Relaxed structures from a DFT study of these cases:
- the reaction Hf(tfac)3* + F* + Htfac(g) → Hf(tfac)4* + HF(g) (tfac = trifluoroacetylacetonate) at a top Hf atom (originally bonded to 6 F) on HfF4(100)
- the reaction Hf(tfac)4* → Hf vacancy + Hf(tfac)4(g) (tfac = trifluoroacetylacetonate) at a top Hf atom (originally bonded to 6 F) on HfF4(100)
- the reaction Hf* + 4 F* → Hf vacancy + HfF4(g) at a top Hf atom (originally bonded to 6 F) on HfF4(100)
- the reaction Hf* + 4 F* + 4 Htfac(g) → Hf vacancy + Hf(tfac)4(g) + 4 HF(g) (tfac = trifluoroacetylacetonate) at a top Hf atom (originally bonded to 6 F) on HfF4(100)
- the etch reaction HfF4(s) + 4 Htfac(g) → Hf(tfac)4(g) + 4 HF(g) (tfac = trifluoroacetylacetonate) of bulk HfF4 (C2/c)
- a top Hf atom (originally bonded to 6 F) carrying 3 tfac (the surface has 3 F fewer; tfac = trifluoroacetylacetonate) on HfF4(100)
- a top Hf atom (originally bonded to 6 F) carrying 4 tfac (the surface has 4 F fewer; tfac = trifluoroacetylacetonate) on HfF4(100)

They can include metastable forms and reference structures, such as a clean host or a free molecule. Learned potentials proposed many of the starting structures, and made any amorphous part.

A slab (C20F136H16Hf32O8), relaxed in r2SCAN+rVV10 with the first 54 atoms held:
212
Lattice="12.5099 0 0 -3.1301 12.1119 0 0 0 32.5" pbc="T T F"
F 6.862 3.337 6
F -0.847 4.198 6.009
F -0.958 9.393 6
F 3.844 10.254 6.009
F 12.185 1.041 6.611
F 3.534 3.062 6.595
F 4.365 7.097 6.611
F 8.224 9.118 6.595
F 9.27 5.714 6.898
F 1.45 11.769 6.898
F 7.005 0.626 7.086
F -0.815 6.682 7.086
F 9.272 3.13 7.294
F 1.452 9.186 7.294
Hf 7.364 2.529 7.61
Hf 10.753 4.718 7.566
Hf -0.456 8.585 7.61
Hf 2.933 10.774 7.566
F 1.586 2.205 8.095
F 6.276 8.261 8.095
F 4.196 5.037 8.199
F 8.885 11.093 8.199
F 5.468 2.561 8.308
F 10.158 8.617 8.308
F 11.482 2.902 8.389
F 3.661 8.958 8.389
Hf -0.117 1.059 8.47
Hf 3.429 3.119 8.461
Hf 4.573 7.115 8.47
Hf 8.118 9.175 8.461
F 7.421 4.031 8.985
F -0.319 5.206 9.028
F -0.399 10.087 8.985
F 4.371 11.262 9.028
F 1.973 4.347 9.243
F 6.662 10.404 9.243
F 10.512 0.708 9.254
F 3.602 1.217 9.28
F 8.157 1.512 9.276
F 6.129 6.044 9.302
F 2.691 6.764 9.254
F 8.292 7.274 9.28
F 0.337 7.568 9.277
F -1.691 12.1 9.302
F 9.638 5.04 9.384
F 1.818 11.096 9.384
F 0.243 1.979 10.409
F 4.248 3.604 10.396
Hf 7.881 5.522 10.368
Hf 1.084 5.927 10.354
F 4.932 8.034 10.41
F 8.938 9.661 10.396
Hf 0.06 11.578 10.368
Hf 5.774 11.983 10.354
F 7.162 0.325 11.45
F 8.669 3.86 11.374
F 0.594 4.178 11.367
F 6.287 4.595 11.419
F 2.756 5.39 11.436
F -0.635 6.337 11.441
F -1.523 10.654 11.4
F 7.46 11.456 11.426
F 4.692 0.378 11.497
F 2.303 0.941 11.499
F 9.392 1.496 11.538
F 9.342 6.43 11.53
F 6.975 6.988 11.507
F 1.656 7.581 11.528
F 0.858 9.989 11.515
F 5.286 10.262 11.461
F 0.02 0.373 12.318
Hf 0.897 2.279 12.316
Hf 4.382 4.43 12.322
F 4.677 6.453 12.319
Hf 5.609 8.332 12.336
Hf 9.083 10.481 12.31
F 2.767 3.097 12.398
F 7.478 9.143 12.363
F 11.394 2.506 12.716
F 9.879 8.634 12.693
F 5.152 2.559 12.775
F 3.618 8.623 12.783
F 10.43 4.734 12.964
F -0.245 8.104 13.027
Hf 5.952 0.699 13.125
Hf 9.4 2.914 13.089
Hf 10.66 6.78 13.13
F 7.519 2.098 13.236
Hf 1.617 8.903 13.156
F 2.504 10.794 13.159
F 0.738 3.78 13.762
F 8.109 4.398 13.752
F 3.954 0.481 13.906
F 5.641 4.793 13.922
F -2.075 10.814 13.904
F 9.716 1.017 14.039
F 1.601 1.254 13.995
F 3.153 4.916 13.998
F 6.318 7.266 13.991
F 5.627 9.679 13.964
F 7.886 10.947 13.999
F 4.478 11.839 13.963
F 8.891 6.639 14.104
F 1.856 7.012 14.082
F 0.283 10.132 14.144
F -0.375 5.856 14.221
F 10.051 3.301 15.032
F -1.627 7.795 15.042
F 5.946 1.247 15.133
Hf 1.419 5.183 15.102
Hf 7.138 5.709 15.103
Hf 6.146 11.357 15.089
Hf -0.659 11.77 15.096
F 2.454 9.209 15.153
F 2.037 3.214 15.618
F 6.955 3.622 15.731
F 0.674 0.092 16.012
F 1.208 11.289 16.095
F 8.266 0.786 16.221
F 7.666 7.43 16.187
F 6.893 9.801 16.235
F 4.487 10.499 16.211
F 10.635 0.096 16.332
F -0.143 4.352 16.275
F 8.772 5.185 16.304
F 0.689 6.788 16.314
F -1.053 10.088 16.313
F 5.75 5.776 16.401
F 2.953 1.101 16.483
F 2.724 5.144 16.674
F 4.811 2.921 16.833
Hf 6.799 2.052 16.92
Hf -0.821 8.069 16.93
Hf 10.393 4.105 16.965
Hf 2.646 10.198 16.977
F 11.238 2.275 17.116
F 10.857 6.15 17.119
F 9.727 8.556 17.335
F 0.965 9.048 17.256
F 8.678 2.926 17.423
F 6.157 0.078 17.516
Hf 2.86 3.041 17.498
F 3.496 8.476 17.68
Hf 12.15 0.487 17.793
F 1.065 2.126 17.861
Hf 7.752 8.662 17.862
F 8.259 10.698 18.071
F 5.808 8.541 18.293
H 0.641 11.888 18.437
O 7.713 6.69 18.637
F -1.965 11.774 18.602
F 6.514 2.418 18.756
F 10.613 4.154 18.85
F -0.724 7.924 18.83
H 8.822 0.735 19.037
F 3.638 2.112 18.975
O 2.159 4.348 18.956
O 2.456 10.096 19.13
H -0.129 10.651 19.42
C 0.579 11.485 19.447
F 11.344 0.992 19.453
H 10.079 6.534 19.596
O 4.89 10.431 19.573
O 4.943 6.469 19.745
Hf 4.185 8.396 19.702
F 8.208 8.907 19.717
C 7.973 6.152 19.75
O 2.357 7.284 19.889
C 1.849 10.924 19.922
C 1.481 4.291 20.031
H 3.314 0.139 20.102
C 8.554 0.551 20.079
H 7.514 0.863 20.203
H 0.059 2.737 20.244
H 1.735 2.183 20.312
C 9.332 6.275 20.339
C 5.516 11.209 20.368
C 6.988 5.477 20.523
C 5.642 5.719 20.516
C 1.062 2.982 20.608
C 1.439 6.762 20.593
H 9.202 1.149 20.712
C 1.044 5.444 20.705
H 9.62 5.371 20.874
F 4.048 4.079 21.146
H 9.285 7.095 21.063
O 5.834 8.426 21.072
F 0.552 8.924 21.089
C 2.284 11.167 21.227
H 7.358 4.87 21.335
H 0.313 5.253 21.476
O 3.47 9.143 21.523
C 6.242 10.731 21.468
C 4.81 5.075 21.635
C 0.68 7.688 21.574
H 1.006 3.05 21.694
C 6.402 9.375 21.685
H 1.819 11.981 21.766
F -0.552 7.246 21.857
C 3.016 10.242 21.946
H 6.787 11.431 22.084
F 3.984 5.992 22.171
F 5.544 4.563 22.628
F 8.6 9.441 22.592
F 1.349 7.771 22.742
C 7.371 8.95 22.8
F 7.464 7.622 22.89
C 3.182 10.49 23.454
F 3.689 11.718 23.666
F 6.944 9.418 23.986
F 3.992 9.597 24.008
F 1.994 10.432 24.076

A slab (C20F136H16Hf32O8), relaxed in r2SCAN+rVV10 with the first 54 atoms held:
212
Lattice="12.5099 0 0 -3.1301 12.1119 0 0 0 32.5" pbc="T T F"
F 6.862 3.337 6
F -0.847 4.198 6.009
F -0.958 9.393 6
F 3.844 10.254 6.009
F 12.185 1.041 6.611
F 3.534 3.062 6.595
F 4.365 7.097 6.611
F 8.224 9.118 6.595
F 9.27 5.714 6.898
F 1.45 11.769 6.898
F 7.005 0.626 7.086
F -0.815 6.682 7.086
F 9.272 3.13 7.294
F 1.452 9.186 7.294
Hf 7.364 2.529 7.61
Hf 10.753 4.718 7.566
Hf -0.456 8.585 7.61
Hf 2.933 10.774 7.566
F 1.586 2.205 8.095
F 6.276 8.261 8.095
F 4.196 5.037 8.199
F 8.885 11.093 8.199
F 5.468 2.561 8.308
F 10.158 8.617 8.308
F 11.482 2.902 8.389
F 3.661 8.958 8.389
Hf -0.117 1.059 8.47
Hf 3.429 3.119 8.461
Hf 4.573 7.115 8.47
Hf 8.118 9.175 8.461
F 7.421 4.031 8.985
F -0.319 5.206 9.028
F -0.399 10.087 8.985
F 4.371 11.262 9.028
F 1.973 4.347 9.243
F 6.662 10.404 9.243
F 10.512 0.708 9.254
F 3.602 1.217 9.28
F 8.157 1.512 9.276
F 6.129 6.044 9.302
F 2.691 6.764 9.254
F 8.292 7.274 9.28
F 0.337 7.568 9.277
F -1.691 12.1 9.302
F 9.638 5.04 9.384
F 1.818 11.096 9.384
F 0.243 1.979 10.409
F 4.248 3.604 10.396
Hf 7.881 5.522 10.368
Hf 1.084 5.927 10.354
F 4.932 8.034 10.41
F 8.938 9.661 10.396
Hf 0.06 11.578 10.368
Hf 5.774 11.983 10.354
F 7.162 0.325 11.442
F 8.665 3.878 11.404
F 0.601 4.169 11.351
F 6.284 4.593 11.41
F 2.751 5.384 11.447
F -1.53 10.671 11.406
F 7.457 11.459 11.435
F 4.686 0.379 11.498
F 2.307 0.964 11.487
F 9.396 1.505 11.528
F -0.632 6.326 11.451
F 9.35 6.437 11.516
F 6.978 6.984 11.509
F 1.656 7.575 11.535
F 0.846 9.986 11.514
F 5.289 10.262 11.465
F 0.016 0.375 12.325
Hf 0.9 2.278 12.308
Hf 4.388 4.43 12.32
F 4.679 6.449 12.31
Hf 5.61 8.33 12.338
Hf 9.074 10.484 12.312
F 2.769 3.111 12.447
F 7.477 9.14 12.357
F 11.399 2.51 12.705
F 9.883 8.64 12.678
F 5.16 2.555 12.756
F 3.621 8.618 12.775
F 10.415 4.738 12.989
F -0.24 8.096 13.041
Hf 5.963 0.696 13.124
Hf 9.41 2.9 13.105
Hf 10.643 6.787 13.124
F 2.507 10.798 13.125
F 7.532 2.088 13.222
Hf 1.628 8.912 13.168
F 0.71 3.81 13.732
F 8.119 4.354 13.827
F 3.967 0.485 13.917
F 5.654 4.776 13.904
F -2.086 10.805 13.906
F 9.734 0.985 14.019
F 1.61 1.242 13.979
F 3.169 4.972 14.035
F 6.313 7.259 13.987
F 5.633 9.662 13.979
F 7.892 10.906 14.028
F 4.483 11.827 13.961
F 8.856 6.643 14.076
F 1.851 7.017 14.086
F 0.27 10.135 14.123
F -0.385 5.857 14.217
F 10.091 3.252 15.048
F -1.656 7.777 15.029
F 5.98 1.302 15.11
Hf 1.385 5.206 15.062
Hf 7.123 5.715 15.123
F 2.464 9.246 15.126
Hf 6.144 11.334 15.113
Hf -0.655 11.737 15.075
F 2.112 3.234 15.464
F 6.877 3.676 15.813
F 0.704 0.14 16.01
F 1.179 11.306 16.097
F 8.322 0.794 16.173
F -0.124 4.3 16.24
F 7.628 7.391 16.227
F 4.453 10.525 16.221
F 8.8 5.174 16.283
F 5.65 5.806 16.333
F 0.679 6.748 16.294
F 6.805 9.792 16.338
F -1.097 10.083 16.299
F 10.648 0.086 16.358
F 2.945 1.107 16.465
Hf 6.882 2.037 16.916
F 4.815 2.731 16.95
F 2.529 5.01 16.855
Hf -0.839 8.077 16.921
Hf 10.407 4.101 16.975
F 10.91 6.128 17.132
F 0.975 8.993 17.099
Hf 2.619 10.213 17.067
F 11.288 2.283 17.232
Hf 2.869 2.996 17.317
F 9.716 8.47 17.35
F 8.727 2.892 17.372
F 6.224 0.149 17.46
Hf 12.199 0.461 17.821
F 1.132 2.206 17.918
Hf 7.722 8.649 17.918
F 8.54 10.614 17.889
F 3.402 8.62 17.98
F 5.803 8.189 18.318
H 0.708 5.615 18.382
H 3.555 0.567 18.543
F -1.832 11.883 18.612
F 6.587 2.482 18.741
H 8.616 0.347 18.824
O 8.054 6.793 18.769
F -0.642 8.036 18.809
F 10.424 4.22 18.863
O 1.816 10.638 18.895
F 3.174 3.533 19.1
C 0.693 5.345 19.431
C 4.004 0.627 19.532
F 11.278 0.785 19.452
H 0.829 4.266 19.543
O 2.666 6.672 19.499
H 4.778 1.401 19.563
O 4.753 10.102 19.589
H 10.488 6.643 19.687
F 7.905 9.172 19.748
O 5.421 6.073 19.828
C 1.501 11.426 19.846
C 8.326 0.289 19.877
H -0.276 5.579 19.864
C 8.407 6.317 19.901
Hf 4.324 7.893 19.924
H 7.289 0.621 19.958
C 1.772 6.056 20.174
H 3.245 0.888 20.267
C 5.293 10.983 20.329
H 8.96 0.959 20.449
C 6.205 5.371 20.536
C 9.725 6.701 20.456
C 7.579 5.451 20.628
H 9.657 7.752 20.751
O 2.843 9.042 20.884
C 1.746 11.113 21.188
F 4.303 4.135 21.316
H 9.997 6.105 21.323
O 5.829 8.344 21.288
F 6.224 3.159 21.44
H 8.046 4.878 21.417
C 5.595 4.351 21.527
C 5.975 10.691 21.525
C 1.765 5.973 21.566
C 2.396 9.967 21.611
O 3.918 6.898 21.871
C 6.241 9.39 21.88
H 1.413 11.818 21.934
H 0.947 5.469 22.058
H 6.403 11.497 22.098
C 2.877 6.342 22.303
F 8.193 8.35 22.702
F 5.758 4.783 22.789
C 7.13 9.077 23.084
C 2.547 9.754 23.13
F 3.79 9.386 23.446
F 1.713 8.775 23.518
F 7.583 10.183 23.687
C 2.895 5.946 23.792
F 2.248 10.851 23.834
F 3.174 4.635 23.92
F 6.45 8.36 23.984
F 1.692 6.145 24.359
F 3.802 6.633 24.476

A slab (C20F136H16Hf32O8), relaxed in r2SCAN+rVV10 with the first 54 atoms held:
212
Lattice="12.5099 0 0 -3.1301 12.1119 0 0 0 32.5" pbc="T T F"
F 6.862 3.337 6
F -0.847 4.198 6.009
F -0.958 9.393 6
F 3.844 10.254 6.009
F 12.185 1.041 6.611
F 3.534 3.062 6.595
F 4.365 7.097 6.611
F 8.224 9.118 6.595
F 9.27 5.714 6.898
F 1.45 11.769 6.898
F 7.005 0.626 7.086
F -0.815 6.682 7.086
F 9.272 3.13 7.294
F 1.452 9.186 7.294
Hf 7.364 2.529 7.61
Hf 10.753 4.718 7.566
Hf -0.456 8.585 7.61
Hf 2.933 10.774 7.566
F 1.586 2.205 8.095
F 6.276 8.261 8.095
F 4.196 5.037 8.199
F 8.885 11.093 8.199
F 5.468 2.561 8.308
F 10.158 8.617 8.308
F 11.482 2.902 8.389
F 3.661 8.958 8.389
Hf -0.117 1.059 8.47
Hf 3.429 3.119 8.461
Hf 4.573 7.115 8.47
Hf 8.118 9.175 8.461
F 7.421 4.031 8.985
F -0.319 5.206 9.028
F -0.399 10.087 8.985
F 4.371 11.262 9.028
F 1.973 4.347 9.243
F 6.662 10.404 9.243
F 10.512 0.708 9.254
F 3.602 1.217 9.28
F 8.157 1.512 9.276
F 6.129 6.044 9.302
F 2.691 6.764 9.254
F 8.292 7.274 9.28
F 0.337 7.568 9.277
F -1.691 12.1 9.302
F 9.638 5.04 9.384
F 1.818 11.096 9.384
F 0.243 1.979 10.409
F 4.248 3.604 10.396
Hf 7.881 5.522 10.368
Hf 1.084 5.927 10.354
F 4.932 8.034 10.41
F 8.938 9.661 10.396
Hf 0.06 11.578 10.368
Hf 5.774 11.983 10.354
F 7.16 0.325 11.448
F 8.669 3.859 11.374
F 0.595 4.177 11.367
F 6.288 4.595 11.419
F 2.757 5.391 11.435
F -0.634 6.335 11.442
F -1.523 10.653 11.4
F 7.459 11.456 11.428
F 4.692 0.377 11.498
F 2.304 0.942 11.499
F 9.392 1.496 11.539
F 9.342 6.429 11.532
F 6.975 6.989 11.506
F 1.658 7.583 11.526
F 0.859 9.991 11.517
F 5.286 10.262 11.461
F 0.021 0.372 12.318
Hf 0.897 2.278 12.316
Hf 4.382 4.43 12.321
F 4.678 6.452 12.317
Hf 5.61 8.333 12.337
Hf 9.083 10.481 12.311
F 2.767 3.098 12.4
F 7.479 9.143 12.364
F 11.394 2.505 12.715
F 9.878 8.634 12.694
F 5.151 2.558 12.774
F 3.618 8.623 12.785
F 10.431 4.733 12.961
F -0.246 8.104 13.022
Hf 5.953 0.699 13.125
Hf 9.401 2.915 13.089
Hf 10.66 6.78 13.131
F 7.519 2.099 13.236
Hf 1.617 8.902 13.155
F 2.503 10.794 13.165
F 0.736 3.779 13.762
F 8.11 4.399 13.753
F 3.954 0.478 13.906
F 5.641 4.79 13.922
F -2.073 10.811 13.902
F 9.719 1.021 14.041
F 1.601 1.251 13.995
F 3.155 4.923 13.994
F 6.319 7.263 13.989
F 5.63 9.678 13.965
F 7.888 10.947 14.003
F 4.483 11.84 13.956
F 8.895 6.637 14.11
F 1.852 7.009 14.075
F 0.281 10.125 14.15
F -0.378 5.855 14.225
F 10.051 3.305 15.032
F -1.622 7.801 15.04
F 5.947 1.245 15.132
Hf 1.42 5.183 15.1
Hf 7.136 5.707 15.106
Hf 6.147 11.362 15.089
Hf -0.657 11.767 15.097
F 2.449 9.202 15.155
F 2.061 3.218 15.602
F 6.957 3.62 15.731
F 0.676 0.089 16.007
F 1.204 11.286 16.096
F 8.265 0.786 16.217
F 7.654 7.431 16.182
F 6.876 9.806 16.246
F 4.481 10.5 16.201
F 10.626 0.097 16.343
F -0.135 4.343 16.274
F 8.768 5.187 16.312
F 0.697 6.791 16.311
F -1.063 10.084 16.324
F 5.746 5.769 16.402
F 2.951 1.102 16.481
F 2.723 5.147 16.675
F 4.821 2.921 16.841
Hf 6.802 2.049 16.923
Hf -0.817 8.064 16.931
Hf 10.392 4.107 16.965
Hf 2.646 10.192 16.975
F 11.229 2.277 17.124
F 10.87 6.14 17.105
F 0.962 9.055 17.268
F 8.677 2.924 17.423
F 9.731 8.5 17.358
F 6.161 0.071 17.512
Hf 2.864 3.046 17.49
F 3.491 8.47 17.675
Hf 12.167 0.502 17.787
F 1.054 2.158 17.829
Hf 7.748 8.673 17.853
F 8.392 10.668 17.985
F 5.798 8.541 18.283
H 0.672 11.896 18.443
O 7.716 6.71 18.647
F -1.933 11.86 18.639
F 6.525 2.389 18.765
F -0.704 7.899 18.829
F 10.599 4.165 18.851
F 3.627 2.106 18.968
O 2.166 4.345 18.955
O 2.482 10.095 19.134
H 8.817 0.735 19.15
F 11.297 0.938 19.433
H -0.107 10.658 19.418
C 0.606 11.488 19.45
H 10.085 6.557 19.602
O 4.92 10.418 19.615
O 4.951 6.456 19.733
Hf 4.19 8.383 19.702
F 8.126 8.969 19.714
C 7.98 6.174 19.76
O 2.359 7.267 19.879
C 1.871 10.918 19.928
C 1.476 4.283 20.022
H 3.343 0.141 20.107
C 8.552 0.532 20.188
H 0.028 2.75 20.219
H 7.515 0.851 20.323
H 1.696 2.164 20.277
C 9.336 6.316 20.35
C 7 5.49 20.53
C 5.651 5.715 20.512
C 5.501 11.184 20.453
C 1.037 2.971 20.583
C 1.44 6.75 20.584
C 1.044 5.433 20.701
H 9.205 1.111 20.834
H 9.626 5.431 20.912
H 9.282 7.16 21.047
F 4.063 4.064 21.125
O 5.811 8.393 21.099
F 0.56 8.917 21.079
C 2.296 11.15 21.239
H 7.372 4.885 21.344
H 0.308 5.244 21.469
O 3.45 9.108 21.522
C 4.816 5.062 21.624
C 0.675 7.679 21.558
C 6.161 10.688 21.589
H 0.984 3.027 21.669
F -0.563 7.243 21.825
C 6.314 9.33 21.787
H 1.836 11.965 21.78
C 3.012 10.21 21.955
F 3.982 5.972 22.159
H 6.644 11.379 22.264
F 5.547 4.549 22.618
F 8.505 8.91 22.599
F 1.328 7.751 22.736
C 7.208 8.861 22.945
F 6.924 7.603 23.294
C 3.168 10.437 23.468
F 3.653 11.669 23.703
F 3.994 9.548 24.01
F 7.05 9.641 24.025
F 1.981 10.346 24.086

A slab (C20F136H16Hf32O8), relaxed in r2SCAN+rVV10 with the first 54 atoms held:
212
Lattice="12.5099 0 0 -3.1301 12.1119 0 0 0 32.5" pbc="T T F"
F 6.862 3.337 6
F -0.847 4.198 6.009
F -0.958 9.393 6
F 3.844 10.254 6.009
F 12.185 1.041 6.611
F 3.534 3.062 6.595
F 4.365 7.097 6.611
F 8.224 9.118 6.595
F 9.27 5.714 6.898
F 1.45 11.769 6.898
F 7.005 0.626 7.086
F -0.815 6.682 7.086
F 9.272 3.13 7.294
F 1.452 9.186 7.294
Hf 7.364 2.529 7.61
Hf 10.753 4.718 7.566
Hf -0.456 8.585 7.61
Hf 2.933 10.774 7.566
F 1.586 2.205 8.095
F 6.276 8.261 8.095
F 4.196 5.037 8.199
F 8.885 11.093 8.199
F 5.468 2.561 8.308
F 10.158 8.617 8.308
F 11.482 2.902 8.389
F 3.661 8.958 8.389
Hf -0.117 1.059 8.47
Hf 3.429 3.119 8.461
Hf 4.573 7.115 8.47
Hf 8.118 9.175 8.461
F 7.421 4.031 8.985
F -0.319 5.206 9.028
F -0.399 10.087 8.985
F 4.371 11.262 9.028
F 1.973 4.347 9.243
F 6.662 10.404 9.243
F 10.512 0.708 9.254
F 3.602 1.217 9.28
F 8.157 1.512 9.276
F 6.129 6.044 9.302
F 2.691 6.764 9.254
F 8.292 7.274 9.28
F 0.337 7.568 9.277
F -1.691 12.1 9.302
F 9.638 5.04 9.384
F 1.818 11.096 9.384
F 0.243 1.979 10.409
F 4.248 3.604 10.396
Hf 7.881 5.522 10.368
Hf 1.084 5.927 10.354
F 4.932 8.034 10.41
F 8.938 9.661 10.396
Hf 0.06 11.578 10.368
Hf 5.774 11.983 10.354
F 7.156 0.343 11.414
F 8.677 3.836 11.355
F 6.293 4.599 11.421
F 2.77 5.407 11.417
F -0.644 6.336 11.427
F -1.52 10.628 11.39
F 7.453 11.448 11.435
F 4.7 0.373 11.489
F 2.295 0.915 11.516
F 0.608 4.2 11.451
F 6.972 6.991 11.502
F 1.65 7.608 11.475
F 0.872 10.015 11.514
F 5.278 10.261 11.459
F 9.419 1.483 11.554
F 9.322 6.413 11.559
F 0.012 0.373 12.313
Hf 0.909 2.297 12.346
F 2.787 3.074 12.346
Hf 4.369 4.422 12.321
F 4.684 6.448 12.344
Hf 5.608 8.318 12.337
Hf 9.092 10.477 12.297
F 7.467 9.149 12.355
F 9.834 8.615 12.703
F 5.167 2.547 12.777
F 11.423 2.529 12.754
F 3.611 8.63 12.766
F 10.431 4.723 12.947
F -0.283 8.147 12.959
Hf 5.966 0.691 13.103
Hf 9.421 2.909 13.073
Hf 10.673 6.772 13.142
Hf 1.596 8.9 13.12
F 7.545 2.081 13.24
F 2.521 10.791 13.213
F 8.113 4.388 13.7
F 4.588 11.824 13.828
F 3.954 0.469 13.88
F 5.644 4.743 13.914
F -2.066 10.812 13.881
F 1.579 1.244 13.989
F 0.909 3.66 13.958
F 3.149 4.891 13.961
F 1.801 7.028 13.961
F 6.354 7.216 14.006
F 5.647 9.639 13.963
F 7.908 10.929 14.02
F 9.786 1.024 14.079
F -0.349 5.837 14.179
F 8.928 6.583 14.191
F 0.305 10.123 14.187
F 10.065 3.306 15.027
F -1.643 7.86 14.984
Hf 6.16 11.354 15.038
F 6.02 1.06 15.124
Hf 7.136 5.601 15.07
F 2.416 9.128 15.144
Hf -0.682 11.803 15.079
Hf 1.501 5.316 15.21
F 7.017 3.442 15.634
F 0.632 0.081 16.028
F 4.44 10.438 16.062
F 8.31 0.691 16.2
F 2.808 1.297 16.247
F 6.831 9.724 16.19
F 1.075 11.394 16.19
F 2.354 3.724 16.253
F -0.141 4.408 16.313
F 2.84 6.187 16.264
F 0.503 6.926 16.273
F 7.54 7.295 16.296
F -1.137 10.11 16.294
F 8.701 5.087 16.354
F 5.79 5.482 16.406
F 7.5 12.085 16.462
Hf 2.579 10.225 16.835
Hf 6.857 1.957 16.931
F 4.91 2.631 16.878
Hf 10.42 4.095 16.95
Hf -0.976 8.142 16.919
F 10.741 6.192 17.003
F 9.484 8.562 17.205
F 11.325 2.27 17.264
F 0.905 9.116 17.341
F 8.748 2.831 17.403
F 3.081 12.1 17.509
Hf 7.489 8.646 17.798
Hf 12.2 0.368 17.859
Hf 3.082 2.697 17.933
F 1.173 1.879 18.097
F 5.893 7.233 18.213
F 8.295 10.516 18.229
F 3.272 9.483 18.432
F 3.813 1.006 18.514
F 4.426 4.467 18.483
F -1.956 11.516 18.613
H 5.692 12.075 18.594
O 1.828 4.452 18.671
F 6.649 2.265 18.797
F 10.5 4.379 18.828
F -1.021 7.979 18.822
O 6.037 9.613 18.902
F 11.399 0.821 19.546
O 8.245 7.764 19.454
C 1.109 4.753 19.641
Hf 5.074 5.992 19.628
C 5.418 11.792 19.609
O 3.256 6.806 19.681
H 4.336 11.906 19.731
H 0.244 2.796 19.934
O 7.019 5.246 19.86
C 5.787 10.378 19.875
O 3.138 2.832 20.053
C 1.028 6.109 20.125
C 2.062 6.988 20.147
F 1.158 9.208 20.169
H 9.032 0.35 20.319
F 8.922 2.956 20.398
C 0.332 3.752 20.435
H 10.095 9.229 20.39
H 3.042 0.18 20.48
C 8.935 7.445 20.474
C 8.023 5.145 20.632
H -0.661 4.14 20.656
H 0.134 6.386 20.664
O 5.7 7.539 20.919
C 1.831 8.312 20.897
H 1.545 0.916 20.966
C 8.914 6.139 20.995
C 3.243 2.176 21.12
C 9.728 8.519 21.13
C 2.602 0.838 21.234
C 8.241 3.738 21.235
C 5.82 9.918 21.208
O 4.587 4.836 21.268
F 2.991 8.867 21.267
H 0.848 3.621 21.393
F 7.071 3.139 21.49
C 5.776 8.601 21.612
H -1.958 8.118 21.717
H 9.631 5.904 21.766
H 9.053 9.05 21.812
F 1.111 8.107 22.021
H 5.758 10.667 21.983
H 2.707 0.409 22.228
C 3.957 2.73 22.212
C 4.572 3.959 22.196
F 8.929 3.796 22.389
H 4.048 2.143 23.113
C 5.81 8.346 23.126
F 6.32 5.188 23.228
C 5.296 4.369 23.488
F 4.821 7.528 23.488
F 6.983 7.768 23.451
F 5.704 9.463 23.859
F 5.778 3.314 24.159
F 4.445 5.008 24.308
